Cd₃ZnS₄ [Pm], -0.5% biaxial strain in the (001) plane
functional: HSE06@PBE
calculated E_gap: 2.19 eV

LiAlS₂ [P3m1], -3% biaxial strain in the (0001) plane
functional: HSE06
calculated direct band gap: 2.863 eV

MnZn₆ [Cmmm]
functional: MS2
total magnetic moment per atom: 0.43 μ_B/atom

SrPbTi₂O₆ [Pmm2], +4.5% shear strain between [001] and [100]
functional: r²SCAN
remark: doubtful
electron effective mass m*: 0.80 m_0